{"compound": "monoclinic sodium nickel dioxide", "method": "HSE", "free path beyond which half of the heat is carried at 300 K by the Boltzmann equation in HSE06 [nm]": 18.1, "share of the heat-carrying phonons' scattering that is by four-phonon collisions at 300 K by the Boltzmann equation in HSE06 [%]": 9.6}